Computed values

r2SCAN with spin–orbit coupling run on YAgSnS₃ (Pnma, orthorhombic) finished: magnitude of the valence-band spin splitting = 0.00 meV, k-linear spin-splitting coefficient of the valence band = 0.00 eV Å, conduction-band spin splitting = 0.00 meV, linear spin-splitting coefficient of the conduction band = 0.00 eV Å
r²SCAN run on La₃Pd₇Ge₂ (I4/mmm, tetragonal) finished: ρλ along the worst axis = 30.5 ×10⁻¹⁶ Ω m²
HSE run on La2AgMnSe5 (Cmcm) finished: computed VBM–CBM gap = 0.0 eV
r2SCAN+U run on Ag3NiPd3O8 (C2/m) finished: d_NN(Pd–O) = 2.02 Å, d_NN(Ni–O) = 2.05 Å, d_NN(Ag–O) = 2.37 Å
r2SCAN shifted to the HSE06 gap run on Mg₂Ti₃O₈ (P6₃mc, hexagonal) finished: photon energy at which the direct absorption coefficient reaches 1 μm⁻¹ = 4.51 eV, computed optical absorption onset relative to E_g = 0.12 eV, photon energy at which the direct absorption coefficient reaches 10 μm⁻¹ = 4.64 eV, absorption coefficient at 589 nm from direct transitions = 0.00 per μm, theoretical maximum power conversion efficiency of a 0.5 μm thick solar cell from direct absorption = 0.0 %
r2SCAN+U run on Rb3MoF8 (Cmc21) finished: saturation magnetisation μ_0M_s = 0.056 T
r²SCAN run on Ba₄FeOs₂O₁₂ (R3̄m, rhombohedral) finished: saturation magnetisation μ_0M_s = 0.090 T, spin polarisation at the Fermi level = -100 %
r²SCAN run on Ba₄PdAu₂ (C2/m, monoclinic) finished: hyperbolic spectral bandwidth Δ(ħω) = 0.00 eV, ⟨ε_2^inter⟩ (800–2500 nm) = 21
r²SCAN run on TiRu4Al3 (I4/mmm), 99Ru Mössbauer spectrum finished: Ru isomer shift relative to Ru metal = -0.31 mm/s, Ru Mössbauer quadrupole coupling constant e²qQ = 0.08 mm/s, V_zz(Ru) = 1.00 ×10²¹ V/m², Ru quadrupolar asymmetry parameter η_Q = 0.32
r²SCAN run on RbAg₂(CO₃)₂ (P1̄, triclinic) finished: heat of formation = -1.1 eV/atom
r²SCAN run on Ta₂NbAl₂ (P4/mbm, tetragonal) finished: ρλ along the worst axis = 31.9 ×10⁻¹⁶ Ω m²
r2SCAN+rVV10 run on K2UNpS6 (P21/c) finished: site-resolved magnetic moment (U) = 0.16 μ_B, site-resolved magnetic moment (Np) = 2.86 μ_B